At the r²SCAN level, the (101) tetragonal In₄PdY₅ surface [P4/mmm] (13.8 Å thick film) shows a work function of 3.64 eV.
According to BLYP, the (010) surface of Ba2SrAg [Pnma] (11.1 Å film) has a work function of 0.27 eV.
According to DFT-LDA, the (10-11) surface of LaMn6Sn4Ge2 [P6/mmm] (8.1 Å film) has a work function of 4.51 eV.
According to r²SCAN+SOC, the (100) tetragonal Cu₈Ge surface [I4/mmm] (3.8 Å thick film) has a work function of 4.16 eV.
According to vdW-DF3-opt1, the (100) tetragonal RhTi₂Si₂ surface [P4/mbm] (6.1 Å thick film) has a work function of 4.32 eV.
At the rev-vdW-DF2 level, the (100) orthorhombic Ru₂LaGeN surface [Cmcm] (7.9 Å thick film) shows a work function of 3.97 eV.
At the HISS level, a (110)-cut slab of Ir₂Sc₃Mg (around 9 Å in thickness, indices relative to the ordered structure's axes) (remark: doubtful: this k-mesh is coarse for a metal) shows a work function of 3.88 eV.
According to HSE, the (100) monoclinic CSi₇ surface [C2/m] (7.5 Å thick film) has a work function of 4.98 eV.
According to r²SCAN, the (101) tetragonal Sn₂Co₂Ca surface [I4/mmm] (3.9 Å thick film) has a work function of 4.33 eV.
According to r²SCAN+rVV10, the (001) tetragonal Ni₄TaP₂ surface [P4₂/mnm] (7.0 Å thick film) has a work function of 4.86 eV.
At the GGA-PBEsol level, the (001) cubic In₄Ni₄Ca₃ surface [I4̄3m] (3.8 Å thick film) shows a work function of 4.31 eV.
According to HISS, the (11-20) surface of Ni2Ag2In5Bi [P3m1] (9.0 Å film) has a work function of 4.12 eV.
At the GGA-PBEsol level, the (101̄0) hexagonal Ir₃HfCa₂ surface [P6₃/mmc] (4.9 Å thick film) shows a work function of 2.99 eV.
At the r²SCAN level, the (100) tetragonal AgAu₂Mn surface [I4̄m2] (8.0 Å thick film) shows a work function of 4.47 eV.
According to GGA-PBEsol, the (311) surface of L12 PtNi3 [Pm-3m] (6.5 Å film) has a work function of 5.03 eV.
At the GGA-PBEsol level, the (100) surface of Ta7Nb [I4/mmm] (11.6 Å film) shows a work function of 4.82 eV.
According to DFT-LDA, the (010) surface of TaWMo2 [Immm] (11.2 Å film) has a work function of 4.88 eV.
At the HSE12s level, Zn_Ga in a sheet of GaRhSe₃ (1 in every 4 substituted) (remark: doubtful) shows a work function of 6.25 eV.
At the HSE level, the (110) tetragonal Au₈Ge surface [I4/mmm] (12.3 Å thick film) shows a work function of 4.83 eV.
At the optB86b-vdW level, the (101̄0) hexagonal Ti₃Hf₃Ge₂Si surface [P6̄2m] (6.0 Å thick film) shows a work function of 4.01 eV.
According to r²SCAN+rVV10, the (10-10) surface of TiNi2 [P63/mmc] (12.2 Å film) has a work function of 4.25 eV.
According to optB88-vdW, the (001) monoclinic NiSiO₃ surface [C2/c] (4.9 Å thick film) has a work function of 5.89 eV.
According to SOGGA, the (010) orthorhombic Ga₆CuPd₅ surface [Cmmm] (19.5 Å thick film) has a work function of 4.71 eV.
According to r²SCAN, the (101̄0) hexagonal SnFrAs surface [P6₃mc] (14.6 Å thick film) has a work function of 2.81 eV.
At the HSE level, the (100) orthorhombic V₅Ti surface [Cmmm] (6.5 Å thick film) shows a work function of 5.00 eV.
According to optB88-vdW, the (001) orthorhombic PtNbGe surface [Pnma] (15.0 Å thick film) has a work function of 4.62 eV.
At the HSE level, the (110) surface of Ta3Nb4Mn [P4/mmm] (6.8 Å film) (remark: doubtful: the cells may be in different spin or electronic states, so their differences needn't come from the stated change) shows a work function of 4.62 eV.
At the r²SCAN+SOC level, the (100) tetragonal Y₄SiGeS₂ surface [I4̄m2] (11.3 Å thick film) shows a work function of 3.72 eV.
According to GGA-PBEsol, the (001) orthorhombic Sn₂Ni₈Sb surface [Immm] (10.9 Å thick film) has a work function of 4.64 eV.
At the r²SCAN level, the (11-20) surface of NiAgCu2 [R-3m] (5.2 Å film) (remark: doubtful) shows a work function of 4.24 eV.
According to PBEsol+SOC, the (100) tetragonal Fe₂GdB₂ surface [I4/mmm] (3.6 Å thick film) has a work function of 3.08 eV.
According to TASK, the (001) CaCl2-type PtO₂ surface (7.9 Å thick film) has a work function of 5.42 eV.